Calculated properties

Task: estimate the GGA-PBEsol result for CdRbClBr₂ [P2₁/m, monoclinic] (biaxially strained by -0.75% in the (001) plane).
Answer: energy relative to the unstrained cell 0.254 meV/atom and mean in-plane stress, positive in tension -0.160 GPa

Q: What does r²SCAN give for MnAg2AuS4 [I-42m] (+1% biaxial strain in the (001) plane, other dimensions held)?
A: The lowest optical phonon at the zone centre (negative if imaginary) is -41.79 cm⁻¹.

Task: estimate the HSE result for FrBrCl [C2/m, monoclinic] (external pressure of 1 GPa).
Answer: calculated smallest direct gap 3.278 eV

Q: What does GGA-PBEsol give for Zn₄S₂SeTe [P3m1, trigonal]?
A: The volume is 22.1 Å³/atom.